Computed values

We ran rMS-RPBEl on LaYInGa (space group No. 216) (remark: doubtful: it includes the strain energy of another functional's geometry) and found that its formation energy is -0.6 eV per atom.
When oxygen at the carbon position (OC) in Ti3AuC (space group No. 221) (1 out of 8) is calculated with r²SCAN, the lattice parameter along the a axis is 4.157 Å, the average distance from the impurity site to the 6 nearest atoms is 2.103 Å and the change in average atomic volume is -0.451 %.
We ran LDA on a neutral vacancy on the silicon sublattice (VSi) in PtAl4Si (space group No. 123) (24-atom simulation cell, with respect to the elemental phases) (remark: doubtful: it includes the strain energy of another functional's geometry) and found that its formation enthalpy is 1.1 eV.
We ran r2SCAN+SOC on a Hf2Zr2CN(100) slab (space group No. 65) (7.5 Å slab) (remark: doubtful: it includes the strain energy of another functional's geometry) and found that its surface energy σ is 2.2 J/m2.
We ran PBEsol on a U2Pd2In(100) slab (space group No. 127) (11.2 Å slab) and found that its surface energy σ is 1.7 J/m2.
We ran r²SCAN on cobalt at the aluminum position (CoAl) in tetragonal Pt3Al (space group No. 127) (1 out of 8) and found that its substitution energy E_sub is 2.8 eV.
When RbScF2Cl2 (space group No. 123) is calculated with evGW@r2SCAN, the theoretical largest gap near E_F is 10.13 eV and the theoretical highest occupied to lowest unoccupied eigenvalue gap is 10.13 eV.
When a CuHfNS(11-20) slab (space group No. 166) (7.2 Å slab) is calculated with PBEsol, the E_vac − E_CBM is 4.3 eV.
When a TaFeRhZn(110) slab (space group No. 216) (8.5 Å slab) is calculated with PBEsol+DMFT, the max. long-lived d moment (PM state) is 1.383 Bohr magnetons, the instantaneous d-shell moment (maximum over sites) is 2.144 Bohr magnetons and the quasiparticle mass enhancement is 2.008.
We ran SG4 on Mg5Pd (space group No. 123) (remark: doubtful: it includes the strain energy of another functional's geometry) and found that its formation energy is -0.2 eV per atom.
We ran r²SCAN on manganese at the niobium position (MnNb) in NbPdCu4 (space group No. 216) (1 out of 4) and found that its mean density of states in a window of roughly ±0.4 eV centred on E_F is 0.483 states/eV per atom, its spin polarization around the Fermi energy is -0.53 %, its net μ_spin per cell is 4.276 Bohr magnetons and its maximum local spin moment is 4.328 Bohr magnetons.
We ran HSE12 on Pd substituting for Cu (site 3 of 3) in Sr2Cu4AlGe3 (space group C222) (1 in 12) and found that its mean density of states in a window of roughly ±0.4 eV centred on E_F is 0.329 states/eV per atom.
We ran LDA on Pb2HgSnTe2Se2 (space group No. 10) (remark: doubtful: it includes the strain energy of another functional's geometry) and found that its formation energy is -0.3 eV per atom.
When a (110)-oriented film of Ti5Ru3 (~9 Å thick, outermost Ru replaced by Ni) is calculated with SOGGA, the mean density of states in a window of roughly ±0.2 eV centred on E_F is 0.967 states/eV per atom.
When a LaIr2GaGe(100) slab (space group No. 129) (10.5 Å slab) is calculated with rev-vdW-DF2 (remark: doubtful: it includes the strain energy of another functional's geometry), the surface energy σ is 1.5 J/m2.
When TaCuGe2 (space group P4/nmm) is calculated with r²SCAN, the lattice parameter along the a axis is 3.671 Å and the c is 8.939 Å.